DFT results

compound, symmetry, case, theory, remark, result
tetragonal NiAl₄, I4/mmm, "neutral Ni on the Al site (13-fold site), 45-atom cell", LDA, -, density of states within about 0.4 eV of the Fermi level 0.388 states/eV per atom
RbLiHgF6, P312, "(11-20) surface, 8.1 Å film", PBEsol, doubtful: the reference from which the result counts may be unsound, surface energy 0.16 J/m2
orthorhombic MoAl₂, Cmcm, "(001) slab, 9.2 Å film", PBEsol, -, density of states within about 0.2 eV of the Fermi level 0.700 states/eV per atom
monoclinic TaW₃N₄, C2, -, r2SCAN, -, density of states within about 0.4 eV of the Fermi level 0.338 states/eV per atom; energy of mixing from WN and TaN in the I41md structure -5.645 meV/atom
monoclinic LaMnF₅, C2/c, "neutral vacancy on the F sublattice (next to 1 La and 1 Mn), 28-atom cell, from the pure elements", PBEsol, not the ground state, formation energy 5.96 eV
FeCo4Pd4Pt, Pmm2, -, PBEsol, -, density of states within about 0.4 eV of the Fermi level 1.129 states/eV per atom; spin polarisation near the Fermi level -66.75 %; largest spin moment on one atom 2.943 μB; energy of mixing from FeCo4Pt5 and FeCo4Pd5 in the Pmmm structure -2.060 meV/atom
hexagonal HfZrCTe, P6₃mc, "P-for-Te substitution, 1 in 8", BEEF-vdW, -, density of states within about 0.4 eV of the Fermi level 0.235 states/eV per atom
Fe2P2O7, C2/m, "(010) surface, 11.9 Å film", PBEsol, "doubtful: the cells may differ in a second way, such as a distortion that only some of them made, so their differences needn't come from the stated change", electron affinity 4.57 eV
rhombohedral La₂ZnVO₆, R3̄, "In-for-Zn substitution, 1 in 4", PBEsol, -, density of states within about 0.4 eV of the Fermi level 0.367 states/eV per atom; spin polarisation near the Fermi level 99.02 %; net spin moment of the cell 5 μB; largest spin moment on one atom 0.971 μB
triclinic ordered In₀.₅Al₀.₅Se, P1̄, "(010) slab, 15.1 Å film", HSE06, -, electron affinity 3.93 eV
In2Ga2As3Sb, Pmm2, "Hg substituting for Ga (next to 4 As), 1 in 8", PET-MAD-S 1.6 (machine-learned potential), -, substitution energy 1.00 eV
wolframite-type MgMoO4, P2/c, "Ag substituting for Mo, 25% Ag", r2SCAN, -, net spin moment of the cell 1 μB; largest spin moment on one atom 0.413 μB
triclinic GaB₅P₆, P1, "Hg-for-B substitution (site 3 of 5), 1 in 10", LDA, doubtful: it includes the strain energy of another functional's geometry, substitution energy 3.16 eV
monoclinic KCN, Cc, "(010) slab, 4.4 Å film", PET-OMAD-S (machine-learned potential), -, surface energy 0.15 J/m2
Zr2PtPdGa2, P-6m2, -, SG4, -, density of states within about 0.4 eV of the Fermi level 0.638 states/eV per atom
tetragonal Pt₉CuSn₂, P4/mmm, "Ag-for-Pt substitution (site 4 of 4), 1 in 18", HSEsol, -, density of states within about 0.4 eV of the Fermi level 0.488 states/eV per atom
rhombohedral Y₂NiZnO₆, R3̄, "(112̄0) slab, 8.1 Å film", r2SCAN, -, calculated band gap 0.70 eV
SrPdSi3, I4mm, "Ge substituting for Si (5-fold site), 1 in 27", SevenNet-l3i5 (machine-learned potential), -, substitution energy 0.00 eV
Mn2Fe3Co2, -, "(110) film, about 11 Å thick (on the ordered crystal's own axes), with Pt for the outermost Co", WC, doubtful, work function 4.81 eV
orthorhombic Ba₂HgAs₂, Cmc2₁, -, TPSS, doubtful: it includes the strain energy of another functional's geometry, formation energy -0.97 eV/atom
rhombohedral Ba₆Ni₅O₁₅, R32, "Ge-for-Ni substitution (site 3 of 3), 1 in 5", PBEsol+U, -, net spin moment of the cell 2 μB; largest spin moment on one atom 1.719 μB
BaGeOsO6, P312, -, MACE-MPA-0 (machine-learned potential), -, volume 15.2 Å³/atom
YIr₂O₆, -, "film with its surfaces parallel to the (112̄0) planes, about 10 Å thick (on the ordered crystal's own axes), with C for the outermost O", PBEsol, -, mean distance to the nearest neighbour 1.853 Å; height between the outermost atoms 10.32 Å; distance from a replaced site to the nearest atom of the rest of the film 1.274 Å
tetragonal La₈SiSb₅, I4̄, "neutral vacancy on the La sublattice (3-fold site), 28-atom cell, from the pure elements", r2SCAN+SOC, doubtful: it includes the strain energy of another functional's geometry, formation energy 1.95 eV